Calculations on BiVO$_{2}$(SeO$_{3}$)$_{2}$ in P2$_{1}$/c with B3LYP (remark: it relaxed far from the starting structure) yield a formation energy of -1.37 eV/atom. With LAK, we obtain for BaCrO$_{4}$ (barium chromate) in Pnma a formation energy of -2.60 eV/atom. In experiments on it, the formation enthalpy is -1446 kJ/mol (298 K). With r²SCANh, we obtain for Fe2BP3O12 in P63/m a computed smallest direct gap of 3.66 eV. Calculations on tetragonal TlInSe2 in I4/mcm with LDA yield a bulk elastic modulus of 35 GPa.